First-principles data

Task: estimate the r²SCAN result for Sc2SnGe (space group Imma).
Answer: magnetization M 0.00 Bohr magnetons per atom

Task: estimate the r²SCAN result for TaV2C2 (space group I4/mmm).
Answer: magnetization M 0.00 Bohr magnetons per atom